Calculated properties

Q: What does PBE0-D4//rev-vdW-DF2 give for solid Tb(C5H4SiMe3)3 (C5H4SiMe3 has SMILES C[Si](C)(C)c1cc[cH-]c1) (molecular crystal, space group Pbca, 8 formula units per primitive cell) (remark: the same calculation in rev-vdW-DF2 missed its lab check on differences between like compounds)?
A: The ΔE_sub (static, no vibrations) is 133.7 kJ/mol, the sublimation enthalpy at 298 K from the static energy with a −2RT correction is 128.7 kJ/mol and the D4 vdW part of the vibrationless sublimation energy is 154.7 kJ/mol.

Q: What does r2SCAN-D4//rev-vdW-DF2 give for solid Al(C9H15N2)2(Me) (C9H15N2 has SMILES CC(C)(C)NCc1ccc[n-]1) (molecular crystal, space group P21/c, 8 formula units per primitive cell) (remark: the same calculation in rev-vdW-DF2 missed its lab check on differences between like compounds)?
A: The ΔE_sub (static, no vibrations) is 124.6 kJ/mol, the sublimation enthalpy at 298 K from the static energy with a −2RT correction is 119.6 kJ/mol and the D4 vdW part of the vibrationless sublimation energy is 80.1 kJ/mol.

Q: What does r2SCAN+rVV10//rev-vdW-DF2 give for solid Mg(C6H8B)2 (C6H8B has SMILES CB1C=C[CH-]C=C1) (molecular crystal, space group P21/c, 2 formula units per primitive cell) (remark: the same calculation in rev-vdW-DF2 missed its lab check on differences between like compounds)?
A: The ΔE_sub (static, no vibrations) is 99.6 kJ/mol and the enthalpy of sublimation at 298 K is 93.8 kJ/mol.

Q: What does r2SCAN+rVV10//rev-vdW-DF2 give for solid Ga(CNtBu)(tBu)3 (molecular crystal, space group P21/c, 8 formula units per primitive cell) (remark: the same calculation in rev-vdW-DF2 missed its lab check on differences between like compounds)?
A: The ΔE_sub (static, no vibrations) is 117.6 kJ/mol and the sublimation enthalpy at 298 K from the static energy with a −2RT correction is 112.6 kJ/mol.

Q: What does r2SCAN+rVV10//rev-vdW-DF2 give for the sublimation Cu3(C9H15N2)3(s) → Cu3(C9H15N2)3(g) (C9H15N2 has SMILES CC(C)c1cc(C(C)C)[n-]n1) (molecular crystal, space group P21/c, 4 formula units per primitive cell) (remark: the same calculation in rev-vdW-DF2 missed its lab check on differences between like compounds)?
A: The ΔE_sub (static, no vibrations) is 224.6 kJ/mol and the sublimation enthalpy at 298 K from the static energy with a −2RT correction is 219.6 kJ/mol.

Q: What does r2SCAN-D4//rev-vdW-DF2 give for the sublimation Al2(C6H15OSi)4H2(s) → Al2(C6H15OSi)4H2(g) (C6H15OSi has SMILES CC(C)(C)[Si](C)(C)[O-]) (molecular crystal, space group Pbcn, 4 formula units per primitive cell) (remark: the same calculation in rev-vdW-DF2 missed its lab check on differences between like compounds)?
A: The ΔE_sub (static, no vibrations) is 137.2 kJ/mol, the sublimation enthalpy at 298 K from the static energy with a −2RT correction is 132.2 kJ/mol and the D4 vdW part of the vibrationless sublimation energy is 102.8 kJ/mol.

Q: What does r2SCAN-D4//rev-vdW-DF2 give for solid Fe(C5H4Cl)2 (C5H4Cl has SMILES Clc1cc[cH-]c1) (molecular crystal, space group C2/c, 2 formula units per primitive cell) (remark: the same calculation in rev-vdW-DF2 missed its lab check on differences between like compounds)?
A: The ΔE_sub (static, no vibrations) is 89.6 kJ/mol, the enthalpy of sublimation at 298 K is 84.1 kJ/mol and the D4 vdW part of the vibrationless sublimation energy is 54.6 kJ/mol.